First-principles data

PET-MAD-S 1.6 (machine-learned potential) gives Tl2MgCl4 (C2/m) a Voigt–Reuss–Hill shear modulus of 11.15 GPa, an isotropic Young's modulus in the Voigt–Reuss–Hill (VRH) scheme of 27.88 GPa, a VRH Poisson's ratio of 0.250, a polycrystalline P-wave velocity of 2.559 km s⁻¹, a polycrystalline transverse sound velocity of 1.477 km s⁻¹ and a θD from elastic constants of 163.4 K.
SCAN+rVV10 predicts that a nanosheet of TaZr4S10 (C2/m) (2 layers thick) has a work function of 5.4 eV.
Experimentally, Ta2O5 (β, orthorhombic) has a formation enthalpy of -2047.3 kJ/mol. DFT-PBEsol gives Ta2O5 (Pbam) a formation energy per atom of -2.8 eV/atom.
rev-vdW-DF2 predicts that the neutral Se vacancy (V_Se) (site 2 of 9) in Sn3Ta2SSe9 (P3m1) (45-atom cell, chemical potentials of the pure elements) has a formation energy of 2.6 eV.
DFT (r2SCAN) gives a Co substitutional on Cr (Co_Cr) in CrSc2C2 (C2/m) (1/6 substitution) an electronic DOS in a window of about ±0.4 eV centered on the Fermi energy of 0.556 states/eV per atom.
rVV10 gives the neutral Te vacancy (V_Te) in Zr3SSe4Te (P3m1) (36-atom cell, chemical potentials of the pure elements) a formation energy of 2.6 eV.
HSE03 predicts that the (11-20) surface plane of AuMn2C (R-3m) (7.2 Å slab) has an electronic DOS in a window of about ±0.2 eV centered on the Fermi energy of 0.355 states/eV per atom, a spin polarization ratio near the Fermi energy of -13.59 % and a highest spin moment of any atom of 3.446 μ_B.
HSEsol predicts that ZnCaBa (P4/nmm) has an electronic DOS in a window of about ±0.2 eV centered on the Fermi energy of 0.807 states/eV per atom.
HSE03 predicts that a neutral Co antisite on the In site (Co_In) in InNiCoSb (Pmma) (32-site supercell) has an electronic DOS in a window of about ±0.4 eV centered on the Fermi energy of 0.372 states/eV per atom, a spin polarization ratio near the Fermi energy of -1.94 %, a total magnetization of the cell of 12.92 μ_B and a highest spin moment of any atom of 2.109 μ_B.
In the lab, TiBaO3 (perovskite) shows a band gap of 3.4 eV (thermal gap (electron-hole ionisation enthalpy), extrapolated to 0 K). r²SCAN0 predicts that orthorhombic perovskite TiBaO3 has a computed widest gap in the density of states around EF of 4.795 eV and a computed highest occupied to lowest unoccupied eigenvalue gap of 4.795 eV.
rVV10 gives GaAlS2I2 (Pc) an electron band mass of 0.31 m₀.
r²SCAN+rVV10 gives the (001) surface of LuNiAl2 (Cmcm) (6.8 Å film) an electronic DOS in a window of about ±0.2 eV centered on the Fermi energy of 0.669 states/eV per atom.